Simulation summary

Formula & Symmetry & System & Functional & Result \\
\hline
Ag5Al3 & P1 & - & r²SCAN & nearest neighbours (Ag–Al) 2.74 Å \\
Nb3MoTe8 & Pm & - & r2SCAN+rVV10 & electrons per atom (filled shells, Nb 4d) 4.3; band centre from the Fermi level (filled shells, Nb 4d) -2.31 eV; electrons per atom (filled shells, Mo 4d) 5.4; band centre from the Fermi level (filled shells, Mo 4d) -2.30 eV; electrons per atom (filled shells, Te 5s) 1.8; band centre from the Fermi level (filled shells, Te 5s) -11.20 eV \\
LaCoNi2 & R-3m & - & r²SCAN & permittivity at 633 nm (ε1) -1.4; permittivity at 633 nm (ε2) 22 \\
NiInNbSe3 & P2_1/m & - & r²SCAN & permittivity at 633 nm (ε1) 15; permittivity at 633 nm (ε2) 11 \\
Tl2CaBr4 & Pbam & - & r2SCAN+rVV10 shifted to the HSE06 gap & refractive index at 589 nm (along a) 2.14; refractive index at 589 nm (along b) 2.04; refractive index at 589 nm (along c) 2.09 \\
Fe2Pt & Immm & - & r²SCAN & permittivity at 633 nm (ε1) -4.3; permittivity at 633 nm (ε2) 24 \\
Mg4MnPd5 & P4/mmm & - & r²SCAN & net magnetic moment 0.00 μB/atom \\
AgAu5Al2 & Immm & - & r²SCAN & bulk modulus 119 GPa \\
HfZr12Bi3 & Pmmm & - & r²SCAN & mean Bader charge (Hf) -0.42 e; mean Bader charge (Zr) 0.42 e; mean Bader charge (Bi) -1.53 e \\
TaNb6Mo & Cmmm & - & r²SCAN & mean Bader charge (Ta) -0.15 e; mean Bader charge (Nb) 0.14 e; mean Bader charge (Mo) -0.71 e \\
BaAuGa2Sn & Imm2 & Mössbauer signal from 119Sn nuclei & r²SCAN & isomer shift against CaSnO3 or SnO2 (Sn) 2.08 mm/s; quadrupole splitting (Sn) 0.94 mm/s; field gradient Vzz (Sn) -11.2 ×10²¹ V/m²; field gradient's asymmetry (Sn) 0.20 \\
TiW & P2_1/m & - & r²SCAN & states at the Fermi level per eV per atom of its element (Ti 3d) 1.18; states at the Fermi level per eV per atom of its element (W 5d) 0.60 \\
RbPdPSe4 & I4/mcm & - & r2SCAN+rVV10 & band centre from the valence band top (filled shells, Se 4p) -2.55 eV \\
CaPdSi & P2_1/c & - & r²SCAN & formation energy -0.82 eV/atom \\
K5IBr4 & I4/mmm & - & r2SCAN shifted to the HSE06 gap with spin–orbit coupling & refractive index at long wavelengths 1.64; electronic permittivity 2.68; refractive index at 589 nm 1.66; birefringence at long wavelengths 0.001; birefringence at 589 nm 0.001; Abbe number 34 \\
MgZrGa & I4/mmm & - & r²SCAN & states at the Fermi level 0.36 per eV per atom \\
Hg3ZnS4 & P-43m & - & r2SCAN+rVV10 shifted to the HSE06 gap & direct absorption at 589 nm 8.7 per μm; efficiency of an ideal solar cell 0.5 μm thick by direct absorption 31.2 % \\
Li3(NH2)2I & Cmc2_1 & - & r²SCAN & nearest neighbours (N–H) 1.02 Å; nearest neighbours (Li–N) 2.00 Å; nearest neighbours (Li–I) 2.71 Å \\
MgGaAl6 & Amm2 & - & r²SCAN & resistivity times mean free path along worst axis 7.42 ×10⁻¹⁶ Ω m² \\
Sr2Pt4AgGa3 & P-4m2 & - & r²SCAN & plasma frequency 3.81 eV; rms Fermi velocity 5.09 ×10⁵ m/s; resistivity times mean free path 18.4 ×10⁻¹⁶ Ω m²; lowest plasma frequency 3.62 eV; highest plasma frequency 4.17 eV; resistivity times mean free path along best axis 17.4 ×10⁻¹⁶ Ω m² \\
La2Au4GeSi3 & P-4m2 & - & r²SCAN & permittivity at 633 nm (ε1) 5.7; permittivity at 633 nm (ε2) 20 \\
Sr3Fe2O5 & Immm & - & r2SCAN+U & gap slope with pressure -22.1 meV/GPa; computed gap slope with log volume 2.29 eV; computed least direct gap slope with log volume 1.98 eV; log moment slope with log volume 0.09; hydrostatic bulk modulus 103 GPa \\
Ru2O5 & C2/c & - & r²SCAN & resistivity times mean free path along worst axis 812 ×10⁻¹⁶ Ω m² \\
Sr2Ca3Ga5Si5 & P-6m2 & - & r²SCAN & states at the Fermi level 0.40 per eV per atom \\